Computed values

titanium tungsten silicide (Ti2WSi2) (space group P4/mbm), (211) facet
functional: DFT-r2SCAN
E_surf: 2.28 J/m^2

hafnium titanium nitride (HfTi2N) (space group Cmmm)
functional: DFT-r2SCAN
crystal density: 8.07 g/cm³
energy relative to competing phases: -24 meV atom⁻¹
cohesive energy E_c: 6.25 eV atom⁻¹
DOS at E_F: 0.39 per eV per atom

aluminum germanide (Al8Ge) (space group I4/mmm), oxygen interstitial (O_i)
functional: revTPSS
partial atomic volume of a single added O atom: 9.9 Å3
change in the cell's net magnetic moment due to a single oxygen interstitial: 0.00 μB

tantalum niobium selenide (TaNbSe) (space group P4/nmm)
functional: DFT-r2SCAN
net magnetic moment μ: 0.00 μ_B/atom

intermetallic TiAl5 (space group Cmmm)
functional: DFT-r2SCAN
crystal density: 3.21 g/cm³
energy relative to competing phases: 79 meV atom⁻¹
cohesive energy E_c: 3.99 eV atom⁻¹
DOS at E_F: 0.66 per eV per atom

L12 Pt3Ag (space group Pm-3m)
functional: DFT-r2SCAN
E_form: 0.00 eV atom⁻¹

silver mercury indium telluride (Ag3Hg2In3Te8) (space group P-4), nickel interstitial (Ni_i)
functional: the study of a defect (r2SCAN+rVV10, against HSE06's band edges)
E_form (mid-gap Fermi level, growth conditions favoring the defect): 1.58 eV
formation energy of the interstitial with the Fermi level at midgap, referenced to the pure element: 1.33 eV

indium ruthenium nitride (In26RuN27) (space group F-43m)
functional: DFT-HSE06
theoretical bandgap energy: 0.00 eV